DFT results

With PET-OMat-S (machine-learned potential), we obtain for Cu2HgGeSSe3 (space group Cm) (at 2 GPa) (remark: without LO-TO splitting) a maximum zone-center phonon frequency (no LO-TO splitting) of 331 cm⁻¹.
With SevenNet-l3i5 (machine-learned potential), we obtain for KRb2TeF (space group P4/mmm) (remark: without LO-TO splitting) a maximum zone-center phonon frequency (no LO-TO splitting) of 166 cm⁻¹.